Q: What does GGA-PBEsol give for KNO2 (010) (P21/c) (9.5 Å thick)?
A: The EA is 3.0 eV.

Task: estimate the HSE result for the (001) surface of BiSO3F (P21/m) (12.9 Å film).
Answer: EA 3.2 eV

Q: What does rVV10 give for a 2D sheet of Mg2Ga2S2Se3 (P-3m1) (1L)?
A: The EA is 4.4 eV.

Q: What does r²SCAN give for Ga3NAsSb (100) (Imm2) (11.2 Å thick)?
A: The EA is 4.6 eV.

Q: What does r²SCAN give for a neutral Se-on-Te antisite (3-fold site) in a sheet of Te2Se (48-atom cell) (remark: doubtful)?
A: The EA is 5.0 eV.

Q: What does GGA-PBEsol give for La4Bi2AsN2 (010) (C2/m) (8.3 Å thick)?
A: The EA is 2.6 eV.

Task: estimate the r2SCAN+SOC result for the (010) facet of AgZnGaSe3 (silver zinc gallium selenide) (Cm) (10.0 Å thick).
Answer: EA 4.1 eV

Task: estimate the optB88-vdW result for the (11-20) facet of CaHgBr2 (calcium mercury bromide) (R-3m) (10.4 Å thick).
Answer: EA 2.7 eV

Task: estimate the GGA-PBEsol result for the (100) surface of CaAl2Se4 (I422) (14.9 Å film).
Answer: EA 3.4 eV

Q: What does HSE give for the (100) facet of KCuO2 (potassium copper oxide) (Cmcm) (4.5 Å thick)?
A: The EA is 1.5 eV.

Q: What does GGA-PBEsol give for Li2BrI (110) (I-42d) (8.6 Å thick)?
A: The EA is 2.2 eV.

Q: What does N12 give for In4AlP4Sb (100) (Imm2) (8.4 Å thick)?
A: The EA is 3.6 eV.

Q: What does rev-vdW-DF2 give for a sheet of WMoTeS2Se (remark: doubtful)?
A: The EA is 4.8 eV.

Task: estimate the GGA-PBEsol result for a Co(Fe) center in a sheet of YFeF6 (yttrium iron fluoride) (16.7% Co doping).
Answer: EA 7.5 eV

Task: estimate the optB88-vdW result for the (110) facet of SrZrO3 (strontium zirconium oxide) (C2/c) (11.1 Å thick).
Answer: EA 2.3 eV

Task: estimate the GGA-PBEsol result for Hf2N2Se (11-20) (P63/mmc) (3.6 Å thick).
Answer: EA 4.6 eV

Task: estimate the r²SCAN result for the (100) facet of SrIn2I4 (strontium indium iodide) (C2/m) (12.2 Å thick).
Answer: EA 3.1 eV

Q: What does vdW-DF give for a 2D sheet of SnPS3?
A: The EA is 4.1 eV.

Task: estimate the HISS result for the (001) surface of LuBiO4 (P2/c) (8.1 Å film).
Answer: EA 6.0 eV

Task: estimate the LDA result for CsBiSTe (11-20) (R3m) (8.7 Å thick).
Answer: EA 2.6 eV

Q: What does vdW-DF2 give for Cd3HgS3Se (010) (Cm) (4.2 Å thick)?
A: The EA is 4.4 eV.

Task: estimate the HSE result for ilmenite-type ZnGeO3 (10-11) (R-3) (16.5 Å thick).
Answer: EA 4.5 eV

Task: estimate the r²SCAN result for the (110) facet of KO (potassium oxide) (Cmce) (7.2 Å thick).
Answer: EA 0.6 eV

Task: estimate the HISS result for a 2D sheet of P2WO8.
Answer: EA 8.3 eV